| compound | symmetry | method | remark | formation energy [eV/atom] |
|---|---|---|---|---|
| cubic RhAg | #221 | MACE-MPA-0 (machine-learned potential) | - | 0.45 |
| NaLiAg2Sr2S4 | Cm | BEEF-vdW | - | -1.32 |
| triclinic GdSc5TeO12 | #1 | DFT (PBEsol) | - | -3.13 |
| RbCd2BO3Cl2 | R32 | r2SCAN+D4 | - | -1.88 |
| trigonal SnSi2Ge3 | #156 | r2SCAN meta-GGA | - | 0.09 |
| orthorhombic LuCuSe2 | #62 | r2SCAN+D3(BJ)-ATM | doubtful: it includes the strain energy of another functional's geometry | -1.36 |
| rhombohedral CaPd2Sb | #166 | LDA+SOC | doubtful: it includes the strain energy of another functional's geometry | -0.71 |
| tetragonal Ba2Sr2As2O | #139 | r2SCAN meta-GGA | - | -1.89 |